EAM (force field) predicts that Ti4W (P21/m) has a lowest optical phonon at the zone centre (negative if imaginary) of 74.09 cm⁻¹.

PBEsol predicts that lanthanum on the scandium site in Sc3RhGa3Si2 (P31m) (1 out of 9) has a substitution energy of 0.92 eV.

r²SCAN predicts that Hf2VCN2 (P3m1) has a density of states within about 0.4 eV of the Fermi level of 0.385 states/eV per atom.

r²SCAN gives CrZn3Ir5 (Imm2) a volume of 13.9 Å³ per atom.

HSE12s gives the (10-10) facet of Ti6In2N (P-3m1) (thickness t = 15.3 Å) (remark: doubtful: it includes the strain energy of another functional's geometry) a surface energy of 1.74 J/m².

PET-OMat-S (machine-learned potential) predicts that Ba2NiPd3P8 (P-4m2) has a volume of 19.6 Å³ per atom.

r²SCAN predicts that a neutral indium vacancy defect (site 2 of 3) in In3Ga4Sb7 (P1) (supercell of 28 atoms) has a mean outward shift of the defect site's first shell of neighbours of -0.404 Å and a largest shift of a host atom of 0.465 Å.

HSE06+D3(BJ) gives a sheet of Pt2STe3 (C2/m) (2 layers) a computed band gap of 0.24 eV.

PBEsol predicts that the (10-10) facet of MnAl6Si2 (P-62m) (thickness t = 5.9 Å) has a density of states within about 0.2 eV of the Fermi level of 0.401 states/eV per atom and a largest spin moment on one atom of 1.156 μB.

HISS+SOC gives the (11-20) facet of InSbSnS (R3m) (thickness t = 4.8 Å) a computed band gap of 1.67 eV.

PBEsol+SOC gives an ultrathin sheet of MnPtSe4 (C2/m) (2-layer-thick film) (remark: not the ground state) a largest spin moment on one atom of 3.015 μB and a largest orbital moment on one atom, in size of 0.030 μB.

HSE06 predicts that the (100) facet of VRuNiGa (I-4m2) (thickness t = 7.6 Å) (remark: doubtful: it includes the strain energy of another functional's geometry) has a surface energy of 2.68 J/m².

HSE06 gives a neutral tin vacancy defect (next to 2 C) in Sn2Ge5C (Pm) (relative to the pure elements, supercell of 32 atoms) (remark: doubtful: it includes the strain energy of another functional's geometry) a defect formation energy of 1.98 eV.

r²SCAN predicts that a neutral C interstitial in Si3C2Ge (Pmn21) (24-atom cell) has a largest shift of a host atom of 1.200 Å.

r²SCAN gives the (100) facet of HfNiGe2 (Pmn21) (thickness t = 5.8 Å) a surface energy of 1.38 J/m².

r²SCAN predicts that a neutral oxygen vacancy defect in La2O (P4/mmm) (supercell of 24 atoms) has a density of states within about 0.4 eV of the Fermi level of 0.980 states/eV per atom.

HSE06 gives the (010) facet of In2CrTeO8 (Cmmm) (thickness t = 10.3 Å) (remark: doubtful: this k-mesh is coarse for a metal) an ionization potential of 7.99 eV.

TM gives BaTaSbO6 (P312) a hole mass (harmonic mean over directions) of 2.295 m_e and an energy of mixing from BaTa2O6 and BaSb2O6 in the P-31m structure of 33.74 meV/atom.

r²SCAN+D3(BJ) gives Hf3Ti2S2Se8 (P3m1) a lattice constant a of 3.651 Å and a lattice constant c of 30.33 Å.

WC predicts that the (110) facet of MgZnS2 (Pmn21) (thickness t = 10.1 Å) has a computed band gap of 2.69 eV.

PET-OMat-S (machine-learned potential) gives a neutral silver vacancy defect (next to 8 Ag and 4 In) in Ag12In3Sn (Fmmm) (relative to the pure elements, supercell of 32 atoms) a defect formation energy of 0.41 eV.

r²SCAN predicts that aluminum on the germanium site in HfTi9Ge6 (P312) (1 out of 12) has a density of states within about 0.4 eV of the Fermi level of 0.668 states/eV per atom.

PBEsol gives phosphorus on the oxygen site (4-fold site) in perovskite YGaO3 (Pnma) (1 out of 24) a net spin moment of the cell of 1 μB and a largest spin moment on one atom of 0.375 μB.

LDA predicts that Cu2HgSiSe2Te2 (Aem2) has a median energy of the optical transitions of 2.583 eV.